Calculated properties

InSbSe3 (R3m, No. 160)
functional: PET-OMAD-S+D3(BJ) (machine-learned potential)
remark: without LO-TO splitting
top optical phonon: 212 cm-1

ordered W0.5Mo0.5O3 (P21/m, No. 11)
functional: MACE-MPA-0 (machine-learned potential)
remark: without LO-TO splitting
top optical phonon: 981 cm-1

PbGe5Si10 (P1, No. 1)
functional: PET-MAD-S 1.6 (machine-learned potential)
remark: without LO-TO splitting
top optical phonon: 492 cm-1

GeSi5 (P31m, No. 157)
functional: GFN1-xTB (tight binding)
remark: without LO-TO splitting
top optical phonon: 444 cm-1

Sn2GeSeTe2 (P-3m1, No. 164)
functional: DFT-LDA
remark: without LO-TO splitting
top optical phonon: 164 cm-1

InAlPSb (Pmm2, No. 25)
functional: GGA-PBE
remark: without LO-TO splitting
top optical phonon: 347 cm-1

Cu2ScGaO4 (P-3m1)
functional: DFT-LDA
remark: without LO-TO splitting
top optical phonon: 766 cm-1

C15 CaAl2, at 2 GPa
functional: GGA-PBEsol
remark: without LO-TO splitting
top optical phonon: 381 cm-1

Sr2Ca2Sb2O (Imm2, No. 44)
functional: GGA-PBEsol
remark: without LO-TO splitting
top optical phonon: 348 cm-1

MgSiP2 (P3m1), on the lattice of MgSiAs2
functional: r²SCAN
remark: without LO-TO splitting
top optical phonon: 517 cm-1

In3PAs2 (I-4m2)
functional: GFN1-xTB (tight binding)
remark: without LO-TO splitting
top optical phonon: 331 cm-1

Mg3SnO4 (Pm-3m, No. 221)
functional: GGA-PBE
remark: without LO-TO splitting
top optical phonon: 366 cm-1